{"compound": "Ge6S2Te3Se", "space_group": "Cm", "method": "PET-MAD-S 1.6 (machine-learned potential)", "formation enthalpy [eV/atom]": -0.1}
{"compound": "K2BaSnI6", "space_group": "R3", "system": "+1.6% uniaxial strain along [11-20], other dimensions held", "method": "r²SCAN", "lowest optical phonon frequency at Γ (imaginary shown as negative) [cm^-1]": 29.40}
{"compound": "Ag2GaScS4", "space_group": "I-4", "method": "LDA", "arithmetic mean of the Voigt and Reuss shear moduli [GPa]": 13.35, "E_VRH [GPa]": 37.88, "elastic tensor component C11 [GPa]": 86.49, "elastic tensor component C12 [GPa]": 71.19, "elastic tensor component C13 [GPa]": 72.25}
{"compound": "Na4H2O2BrCl", "space_group": "Pm", "system": "-1% uniaxial strain along [010]", "method": "LDA", "volume per atom [Å3/atom]": 15}
{"compound": "V5Ir", "space_group": "Cmmm", "method": "r²SCAN", "volume per atom [Å3/atom]": 13}
{"compound": "NaScH4", "space_group": "Cmcm", "method": "DD-RSH-CAM", "calculated bandgap [eV]": 3.7}
{"compound": "K4SeSO6", "space_group": "P3m1", "system": "-3% biaxial strain in the (0001) plane, other dimensions held", "method": "r2SCAN+D3(BJ)", "static dielectric constant": 6}
{"compound": "Ca2AuGa3", "space_group": "Cm", "system": "-2.4% uniaxial strain along [001]", "method": "r2SCAN+SOC", "volume per atom [Å3/atom]": 21}
{"compound": "Al5N4As", "space_group": "Imm2", "method": "r²SCAN", "volume per atom [Å3/atom]": 12}
{"compound": "BeZnSe2", "space_group": "P-4m2", "system": "+2% uniaxial strain along [001]", "method": "PBEsol", "strain energy per atom [meV per atom]": 1.630, "uniaxial stress (+ tensile, − compressive) [GPa]": 1.480}
{"compound": "Cu4TiTe3S", "space_group": "Cm", "method": "PBEsol", "hole effective mass mh* harmonically averaged over directions [m_0]": 0.604, "arithmetic mean of the Voigt and Reuss shear moduli [GPa]": 31.33, "E_VRH [GPa]": 81.50, "largest normal-mode wavenumber at the simulation cell's Brillouin-zone center [cm^-1]": 396.4, "ΔH_mix relative to Cu4TiS4 (I-42m) and Cu4TiTe4 (I-42m) [meV per atom]": 14.36, "VRH Poisson's ratio": 0.300}
{"compound": "Mn2C", "space_group": "Pnnm", "method": "PBEsol", "N(E) within ~0.2 eV of EF [states/eV per atom]": 1.230, "degree of spin polarisation around EF [%]": 40.86, "maximum local spin moment [μB]": 1.375}